First-principles data

Crystal & Space group & Case & Functional & Remark & Result \\
\hline
alpha-Al2O3 & R-3c & C on O's site next to C on O's site, charge -1, spin 1/2, about C1 symmetry, nucleus: O with 4 Al at 1.83 to 2.10 Å, 3.56 Å from the atom with the most spin & HSE06 & - & oxygen-17 hyperfine interaction tensor eigenvalue closest to zero -8.14 MHz; ¹⁷O principal hyperfine coupling constant (middle by magnitude) -8.30 MHz; principal component of A(¹⁷O) with the largest absolute value -13.9 MHz; core-polarization contribution to the ¹⁷O isotropic hyperfine coupling constant 1.27 MHz \\
gaseous AsH(NH2) & - & name: amidohydridoarsenic & G0W0@ωB97X-D3(BJ)//ωB97X-D3(BJ) & not checked against measurements & electron binding energy of occupied level 1, numbered downward from the highest with degenerate levels taken together 7.7 eV; electron binding energy of occupied level 2, numbered downward from the highest with degenerate levels taken together 10.3 eV; electron binding energy of occupied level 3, numbered downward from the highest with degenerate levels taken together 10.8 eV; electron binding energy of occupied level 4, numbered downward from the highest with degenerate levels taken together 11.0 eV; electron binding energy of occupied level 5, numbered downward from the highest with degenerate levels taken together 11.6 eV; electron binding energy of occupied level 6, numbered downward from the highest with degenerate levels taken together 13.8 eV \\
NH$_2$/NH-terminated β-Si$_3$N$_4$(0001) (6.0 NH$_2$ nm⁻², 6.0 NH nm⁻²) & - & band of the antisymmetric N-C stretch of CH3 bonded to N (one mode per cell) at the reacting site after the step N-H* + Mo(NtBu)2(NMe2)2 → N-Mo(NtBu)2(NMe2)* + HNMe2, 1.5 nm² per periodic cell & PBEsol & the product may have lower forms & mean internuclear distance r of the bonds taking part in the stretch 1.444 Å \\
amorphous In-Zn oxide (In:Zn = 2:1) & - & In atom (neighbours O at 2.06, 2.12, 2.16, 2.29 and 2.38 Å; H at 1.87 Å; nearest metal In at 3.23 Å; 1.87 Å from the defect) at an O vacancy holding one H (charge +1; as H on metal; the missing O was bonded to 4 In; nearest metals In at 1.9 Å, In at 2.1 Å, In at 2.4 Å, In at 2.6 Å and In at 3.3 Å) & r2SCAN & such values missed their lab check, which had only other elements; a learned potential made the glass & C_Q (e²qQ/h) of ¹¹⁵In -216 MHz; quadrupolar asymmetry parameter η$_Q$ 0.43 \\
wurtzite AlN & P63mc & Ti on Al's site next to Y on Al's site, charge -1, spin 1, about Cs symmetry, nucleus: N with 2 Al at 1.81 Å, 1 Y at 2.12 Å and 1 Ti at 2.18 Å, 2.18 Å from the atom with the most spin & HSE06 & - & smallest-magnitude principal value of the ¹⁴N hyperfine tensor -2.30 MHz; ¹⁴N HFC principal value A$_{ii}$ (second largest in magnitude) -2.46 MHz; ¹⁴N HFC tensor principal value of greatest magnitude -3.93 MHz; core-polarization contribution to the ¹⁴N isotropic hyperfine coupling constant -0.13 MHz \\
2H-MoSe$_2$ & P6$_3$/mmc & interstitial potassium atom (K$_{i}$), growth conditions chosen to minimise the dopant's formation energy, K chemical potential -1.52 eV referenced to the element & r2SCAN+rVV10 with HSE06 band edges & a lower state may be missing; not converged with the cell's size; not checked against measurements & E$_f$(q = +1, E$_F$ = E$_{VBM}$) 1.72 eV; E$_{form}$ (E$_F$ at midgap) 2.41 eV \\
amorphous Ga-Zn oxide (Ga:Zn = 2:1) & - & O atom (bonded to 1 Ga and 2 Zn; 3.69 Å from the defect) at an O vacancy (charge +2; the missing O was bonded to 3 Ga; nearest metals Ga at 2.7 Å, Ga at 2.7 Å, Ga at 3.3 Å, Zn at 3.3 Å and Ga at 3.3 Å) & r2SCAN & not checked against measurements; a learned potential made the glass; without the cell's charged background, about 0.2 eV higher per unit of positive charge; with the core hole its sign may differ & O 1s binding energy shift in the initial-state approximation, relative to the O mean in the pristine film -0.61 eV; change in the atom's initial-state O 1s binding energy on introducing the defect -0.13 eV \\
Ge(111) terminated with 1 ML H (one per top Ge atom) and loaded with 1.6 HF/nm² & - & 1.25 nm² slab cell & r2SCAN+rVV10 & a rebuilt layer, which a real surface needn't reach & back-bond scission count per cell 1 \\
hexagonal La$_2$O$_3$ & P$\bar{3}$m1 & pair made of aluminum on the lanthanum site and a missing lanthanum atom (Al$_{La}$–v$_{La}$), charge -3, atom: O with 1 Al at 1.79 Å and 2 La at 2.30 Å, 1.8 Å from the defect & r2SCAN ΔSCF & such values missed their lab check & ΔE$_B$(O 1s) relative to the same site in the perfect lattice -0.25 eV; O 1s binding energy minus its site-averaged value in the defect-free lattice -0.12 eV; initial-state component of the oxygen 1s XPS chemical shift, referenced to the same crystallographic site in the defect-free host -0.67 eV; final-state contribution to the O 1s core-level shift relative to the same site in the perfect crystal 0.42 eV \\
interstitial O at the coincidence interface of RuAl(110) with O-terminated α-quartz SiO2(0001) & - & most stable interstitial site, one solute atom per 1.26 nm², matched at 10:6 surface cells, rotated by 0°, SiO2 strained by 1.1% and -1% & r2SCAN & not checked against measurements; an idealized interface, with no sites tried inside the SiO2; the partner has distorted; may not be fully relaxed; the host has moments that may be an artifact; the interface was relaxed in a higher electronic state & ΔE$_{seg}$ (bulk interstitial reference in RuAl, negative = segregation favored) -3.16 eV \\
amorphous WO$_3$ network & - & reaction W-O + HBr → W-Br + H-O of one molecule with one W-O bond, lowest identified by screening such bonds & r2SCAN+rVV10 & this method missed its lab check on reaction energies; a learned potential made the glass; its cells are open ones, with large voids; the search is unsure in glasses with a metal & net reaction energy E$_{rxn}$ (reference: molecule in vacuum and empty glass matrix, negative values favorable) -1.29 eV \\
LaCl3(10-10) & - & reaction La(N2H4)* + N2H4(g) → La(N2H4)2* at a top La atom (originally bonded to 8 Cl), 1.96 nm² cell & HSE06-D3(BJ)//r2SCAN+rVV10 & not checked against measurements; a state may be metastable & reaction energy of the ligand's uptake -0.76 eV \\